Simulation summary

With RPBE ΔSCF on r2SCAN+rVV10 geometries, we obtain for a surface Cu atom (bonded to 8 Cu, and to N of the adsorbate; 0.2 Å above the adsorbate-free surface's top heavy atom; one of 3 alike) beside reacted Sn(NMe2)4 (split into C6H18N3Sn (on Cu) and C2H6N (on Cu)) on adsorbate-free Cu(100) (at a coverage of 0.99/nm²) (remark: its lab check passed, but had no case like this; other products may be lower) a Cu 2p3/2 core-level binding energy (CLBE, Fermi-level reference, aligned to one measured peak) of 932.42 eV and a Cu 2p3/2 binding energy shift relative to the substrate peak of -0.39 eV.

Calculations on a surface Cu atom (bonded to O, and to O of the adsorbate; 0.6 Å below the adsorbate-free surface's top heavy atom) beside intact adsorbed MeOH on clean (111) surface of Cu₂O (at a coverage of 0.81/nm²) with HSE06 ΔSCF on r2SCAN+rVV10 geometries (remark: its lab check passed, but had no case like this; another termination may be more stable; the surface is metastable, as it has a lower form; includes a rearrangement of the slab; its calibration, in a metal, may not carry over; less sure for a transition metal in a compound) yield a Cu 2p3/2 core ionization energy (relative to the vacuum level of the surface with no adsorbate, calibrated using one experimental peak) of 937.78 eV.